Computed values

compound, symmetry, method, result
RbSO4F, P-1, HSE06 hybrid DFT, electronic contribution to the dielectric constant 2.22; optical index n 1.49; optical birefringence 0.110; normal-incidence reflectivity from ε_∞ 0.039; electronic polarisability 7.44 Å³ per formula unit
Fe2C2N3H3F5, C2/c, r2SCAN+U and HSE06, electronic contribution to the dielectric constant 2.63; lattice contribution to the permittivity ε_latt 3.72; optical index n 1.62; optical birefringence 0.175; normal-incidence reflectivity from ε_∞ 0.056; electronic polarisability 13.6 Å³ per formula unit